First-principles data

Crystal & Symmetry & Case & Functional & Remark & Result \\
\hline
Nb & Im-3m & free-standing 1.17 nm thick (110) film, 5 atomic layers & PBEsol on rescaled r2SCAN geometries & this method missed its lab check on elements' work functions & work function Φ 4.62 eV \\
Ru(10-10) slab, initially bare, with O surface coverage of 13.1 atoms per square nanometre & - & 0.92 nm² surface cell & r2SCAN+rVV10 & r2SCAN+rVV10's magnetism here may be an artefact; this method missed its lab check on level shifts & WF 6.99 eV; modification-induced work function change, ΔΦ 2.13 eV \\
cubic PtAl & P2_13 & unsupported (100) film with a thickness of 0.73 nm, made, 6 atomic layers, both surfaces Al/Pt-terminated and cleaved 0.92 Å above the next Al/Pt layer & PBEsol on rescaled r2SCAN geometries & this method missed its lab check on elements' work functions & work function Φ 4.62 eV \\
tetragonal Al3Ti (titanium trialuminide) & I4/mmm & unsupported (112) film with a thickness of 1.14 nm, made, D022 structure, 5 atomic layers & r2SCAN & this method missed its lab check on elements' work functions; magnetic here, unlike the bulk, perhaps spuriously & work function Φ 4.16 eV \\
PF3/IrSi(011), Si-terminated (axes b < a < c) & - & surface cell area 1.57 nm² & rev-vdW-DF2 & - & φ (coverage 4.4 nm⁻²) 5.32 eV; average net Bader charge on each adsorbate at 4.4 nm^-2 0.05 e; φ (coverage 5.1 nm⁻²) 5.34 eV; average net Bader charge on each adsorbate at 5.1 nm^-2 0.06 e \\
pseudomorphic Nb/Ir(111) & - & 3 ML & r2SCAN+rVV10 & - & WF 5.28 eV; shortest bond from the contact layer to a substrate Ir atom 2.77 angstrom; atoms-in-molecules (AIM) charge per atom of the first layer 0.46 e; surface-layer spin moment per atom, magnitude, from Hirshfeld analysis 0.00 Bohr magnetons; top-layer ε_d relative to E_F 0.83 eV \\
bare Pt(111) & - & 0.80 nm² cell & rev-vdW-DF2//r2SCAN+rVV10 & r2SCAN+rVV10's magnetism here may be an artefact & WF 5.93 eV \\
TiSi2 & Fddd & free-standing 1.7 nm thick (001) film, with a the shortest axis and c the longest, 8 atomic layers, with 5.1 H atoms/nm² adsorbed in an ordered layer on the top face & r2SCAN & this method missed its lab check on elements' work functions & average work function of the top and bottom surfaces 3.74 eV \\